Simulation summary

Crystal & Space group & Case & Theory & Remark & Result \\
\hline
gas-phase oxidative addition Ru(Me-amd)2(CO) + H2O → RuH(Me-amd)2(OH)(CO) & - & Me-amd: N,N'-dimethylacetamidinate & r²SCAN-D4//ωB97X-D3(BJ) & the same calculation in ωB97M-V missed its lab check on transition metals' reaction enthalpies & enthalpy change from reactants to products at 298 K 4.0 kJ/mol \\
TaN & P-6m2 & free-standing 0.72 nm thick (0001) film, 5 atomic layers, both faces Ta-terminated, 300 K, current along [1-100] & r2SCAN meta-GGA & not checked against measurements; magnetic here, unlike the bulk, perhaps spuriously; functionals differ widely on its moments; another spin state competes & width-normalized ballistic conductance 5.95 G₀/nm; ballistic Landauer conductance per cross-sectional area G/A 0.639 ×10¹⁵ S/m²; ballistic G/A as a fraction of the bulk value 17.8; electrical conductivity normalized to the bulk value for the same constant relaxation time 18.2; relative contribution of the majority spin channel to the total ballistic conductance 20 % \\
monoclinic hafnium(IV) oxide & P2$_1$/c, monoclinic & Ca-on-Hf substitution, charge -2, atom: O with 2 Hf at 1.96 to 2.04 Å and 1 Ca at 2.21 Å, 2.2 Å from the defect & r2SCAN meta-GGA & - & net Bader charge on O in the ground state -1.28 e; Bader charge difference Δq of O (defective minus pristine crystal) 0.01 e \\
amorphous TiO2 with 4.1 OH per nm² & - & reaction O-H* + MoCl5 → O-MoCl4* + HCl at a full inhibitor layer of aniline (bound by aniline + OH* → C6H6N* + H2O; 2.7 per nm²), less one molecule per cell,, 1.46 nm² cell, gas at 10 Pa & transition-state theory on r²SCAN+rVV10 & not checked against measurements; from a constrained structure, not a true saddle; one patch of a glass that a learned potential made; the products lie above the transition state; with estimated vibrations & log₁₀ of the Arrhenius prefactor for the surface reaction starting from the adsorbed state, in s⁻¹, at 400 °C 13.2; log k (base 10, k in s⁻¹) for the surface reaction from the adsorbed state at 400 °C 9.1 \\
gas-phase dissociation TeMeCl⁺ → TeCl + CH3⁺ & - & - & ωB97M-V//ωB97X-D3(BJ) & not checked against measurements & energy of dissociation at 0 K 3.63 eV \\
aqueous hydrolysis of the Si-N bond of Si(OH)$_3$-NHSiH$_3$ (Si3N4 cluster model) assisted by F⁻ & - & 3 additional explicit water molecules, 1 M etchant, direct pathway without adduct formation & PBE0-D3(BJ)/SMD//B3LYP-D4 & this method missed its lab check; ωB97M-V's Si-N barriers are far below those from measured etch rates & ΔG‡ at 25 °C (maximum rise in G from the reactants or any prior minimum) 75.6 kJ/mol; log10 k (Eyring, per bond, k in s⁻¹, 25 °C, 1 M etchant) -0.5 \\
clean (10$\bar{1}$0)-oriented AlN surface & - & C atom (bonded to 3 H and N; one of 2 alike) of intact adsorbed HNMe2, 1.08 nm⁻² coverage & r²SCAN ΔSCF on r²SCAN+rVV10 geometries & not checked against measurements & core-level C 1s binding-energy shift (relative to C bonded to 3 H and N in gaseous HNMe2) 0.08 eV; initial-state part of the C 1s shift (relative to C bonded to 3 H and N in gaseous HNMe2) 1.55 eV; final-state (screening) part of the C 1s shift (relative to C bonded to 3 H and N in gaseous HNMe2) -1.47 eV \\
the aqueous oxidation of the Ge-Ge bond of Ge(GeH3)2F-GeH3 (a cluster model of germanium) by H2O2 & - & 3 further explicit waters, etchant at 1 mol/L, multistep oxidation & LC-ωPBE-D3(BJ)/SMD//B3LYP-D4 & this method missed its lab check; ωB97M-V's barriers for Ge and SiGe are far above those from measured etch rates & ΔG‡ at 25 °C (maximum rise in G from the reactants or any prior minimum) 155.9 kJ/mol; log10 k (Eyring, per bond, k in s⁻¹, 25 °C, 1 M etchant) -14.5 \\